* NiCoGeSi in Pmn21, no. 31: MACE-MPA-0 (machine-learned potential) bulk elastic modulus 161 GPa
* InAl3O6 in Cm: MACE-MPA-0 (machine-learned potential) bulk elastic modulus 161 GPa
* cubic vacancy-ordered double perovskite SnRb2I6: PET-OMAD-S (machine-learned potential) bulk elastic modulus 12 GPa
* HoScSb2 in R-3m: MACE-MPA-0 (machine-learned potential) bulk elastic modulus 64 GPa